Calculated properties

slab model of the monoclinic Hf0.5Zr0.5O2 (010) surface (P21/c, free-standing, 4 cation layers), Hf and Zr alternating from plane to plane, clean and uncapped by HSE06 on r2SCAN+rVV10 geometries (remark: not checked against measurements; the film left that phase as it relaxed, and what it became depends on the search; the k-mesh can miss a band edge) → ionisation energy (mean of both faces) 9.13 eV, electron affinity χ (two-surface average) 3.66 eV, calculated band-gap energy (counting any surface states) 5.47 eV
freestanding (111)-oriented ZrO2 thin film 6 cation layers thick, cut from the ferroelectric orthorhombic Pca2_1 phase, bulk P ∥ c, 1×2 cell, 2 × [OH⁻(ads) on the +P face, H⁺(ads) on the −P face] per 92 Å² cell by r2SCAN+rVV10 (remark: not checked against measurements; sensitive to the arrangement of H; the k-mesh can miss a band edge) → ionization energy (IE) of the surface toward which the polarization points 6.50 eV, ionisation energy at the polarisation's negative face 6.24 eV, electron affinity (EA) on the face with positive polarisation charge 2.30 eV, depth of the conduction band minimum below the vacuum level of the negative polar face 2.04 eV, calculated band-gap energy (counting any surface states) 4.20 eV
slab model of the monoclinic HfO2 (-101) surface (P21/c, free-standing, 10 cation layers), pristine surface by r2SCAN+rVV10 (remark: not checked against measurements; the k-mesh can miss a band edge) → ionisation energy (mean of both faces) 6.89 eV, electron affinity χ (two-surface average) 2.38 eV, calculated band-gap energy (counting any surface states) 4.51 eV